Calculations on MoSSe (Pm) with r²SCAN+rVV10 yield a volume per atom of 19.7 Å^3/atom.
Calculations on CsCl-type LaIn (Pm-3m) with DFT-HSE06 yield an incompressibility of 51 GPa.
Calculations on TiSn3S6Se2 (C2) with DFT-PBEsol yield a volume per atom of 23.1 Å^3/atom.
With SevenNet-0 (machine-learned potential), we obtain for La2PbTiO6 (R3) a softest optical mode frequency at q = 0 (negative if unstable) of 77.46 cm-1.
With PET-OMat-S (machine-learned potential), we obtain for Hf2MnFeIr2Al2 (P-4m2) a volume per atom of 14.8 Å^3/atom.
Calculations on SiGe3N4O2 (P1) with DFT-r2SCAN yield a theoretical energy band gap of 3.86 eV.
Calculations on GaAl3P4 (Pmm2) (-0.75% isotropic strain within the (100) plane) with DFT-PBEsol yield an εs of 11.0.
Calculations on C6HBr2N3O6 (C2) with DFT (LDA) (remark: doubtful) yield an orientationally averaged effective hole mass (harmonic average) of 4.104 m_e.